Calculated properties

Ba-doped rock-salt CaO (8 Ba replacing Ca in 16 formula units) (single stress-free SQS cell, P1, axes a_pc ≤ b_pc ≤ c_pc) was studied in r2SCAN+rVV10 (remark: not checked against measurements; includes local shifts around the defects), where its average polar displacement of Ca along a equals 0.070 Å, its site-averaged Ca polar displacement δ_b equals 0.068 Å, its c component of the average Ca polar displacement equals 0.124 Å and its formal-charge ionic polarization equals 15.0 μC/cm².